formula & space group & case & method & remark & net Bader charge of the La atom in the transition state [e] & local magnetic moment on La in the transition state [μ_B] & relaxation volume at the saddle point [Å^3] & shortest La-Ru interatomic distance at the saddle point [Å] & shortest La-Al interatomic distance at the saddle point [Å] \\
\hline
ruthenium aluminide (RuAl) & Pm$\bar{3}$m, No. 221 & La diffusing by the vacancy mechanism, on Al's site, paired with a vacancy of Al & r2SCAN & a structure wasn't relaxed in its final electronic state & 0.76 & 0 & 13.3 & 2.56 & 3.07 \\